Simulation summary

formula	symmetry	case	method	remark	result
AsCuMg(101̄0) surface	P6₃mc	10.6 Å thick layer	BEEF-vdW	doubtful: it includes the strain energy of another functional's geometry	surface energy σ 0.94 J m⁻²
La4Sc	I4/mmm	-	GGA-PBEsol	-	D(E) averaged from about 0.2 eV below to about 0.2 eV above EF 1.537 states/eV per atom
scheelite lutetium vanadate(101) surface	-	9.0 Å thick layer	GGA-PBEsol	-	ionization potential (IP) 6.24 eV
HOSeY(010) surface	P2₁/m	11.8 Å thick layer	HSE	-	calculated E_gap 3.40 eV
Al₂NiPd₃Zr₂	P3m1	-	EAM (force field)	-	lowest optical-branch frequency at the BZ center (negative for an imaginary mode) 69.94 1/cm
HfNiSi₂Ti(100) surface	I4̄m2	5.7 Å thick layer	HSE	-	electron work function 4.19 eV
ZnSnSb₂ (zinc tin antimonide)	I4̄2d	Mn(Sn) center, dopant: Mn, 25%	GGA-PBEsol	doubtful: the moment doesn't fit the electron count, so bands are partly filled on this k-mesh	total magnetization of the cell 3.468 μ_B; highest spin magnetic moment among all atomic sites 3.580 μ_B
Al₂AuTi₃	P4/mmm	-	GGA-PBEsol	-	calculated E_gap 0.00 eV
CsNiBr3	P63/mmc	(11-20) surface, 14.8 Å film	HISS	-	magnetic moment 0.40 μB per atom
NbIr	P4/mmm	-	rev-vdW-DF2	-	D(E) averaged from about 0.4 eV below to about 0.4 eV above EF 0.854 states/eV per atom
RhBr₃ (rhodium bromide)	C2/m	-	PET-MAD-S 1.6+D3(BJ) (machine-learned potential)	-	mean atomic volume 26.0 Å³/atom
CdCl₆Cs₂Sn	Fm3̄m	S(Cl) center, 1 in every 18 substituted	HSE	doubtful: a missing or small moment may come from starting with too little spin, or none	calculated largest Eg near the Fermi energy 1.712 eV; calculated energy gap between occupied and unoccupied states 0.000 eV